Calculated properties

r2SCAN+D3(BJ) predicts that Se-site Sb (next to 1 Cu and 1 Nb) in potassium copper niobium selenide (KCu$_{2}$NbSe$_{4}$) in Pm (1-in-16 replacement) has a computed energy gap between occupied and unoccupied states of 0.364 eV.
LDA predicts that Ge-site Ni in α-quartz germania (16.7% Ni doping) has a computed energy gap between occupied and unoccupied states of 0.049 eV.
DD-r2SCANH gives a neutral N interstitial in ordered Sc$_{0.2}$In$_{0.8}$N in Cm (30-atom supercell) a computed energy gap between occupied and unoccupied states of 0.881 eV, a total spin moment per cell of 1 μ_B and a largest local magnetic moment (spin contribution) of 0.327 μ_B.
r2SCAN predicts that Se substituting for Te (site 2 of 4) in CdHg2Te3 in Pmm2 (1 in 12) has a computed energy gap between occupied and unoccupied states of 0.000 eV.
PBEsol gives a neutral missing Hg atom (site 3 of 4) in cadmium mercury zinc sulfide (CdHg$_{4}$Zn$_{3}$S$_{8}$) in P3m1 (48-atom supercell) a computed energy gap between occupied and unoccupied states of 0.000 eV.
HSE06 predicts that Br-site Te in a sheet of Sr$_{2}$SeBr$_{2}$ (1-in-14 replacement) has a computed energy gap between occupied and unoccupied states of 1.365 eV, a total spin moment per cell of 1 μ_B and a largest local magnetic moment (spin contribution) of 0.670 μ_B.
HSE06 predicts that Nb-site Co in niobium(V) oxide (Nb$_{2}$O$_{5}$) in C2/m (12.5% Co doping) has a computed energy gap between occupied and unoccupied states of 1.751 eV, a total spin moment per cell of 4 μ_B and a largest local magnetic moment (spin contribution) of 2.587 μ_B.
HSE06 predicts that Ga$_{4}$NP$_{2}$As in Pm has a computed energy gap between occupied and unoccupied states of 0.067 eV.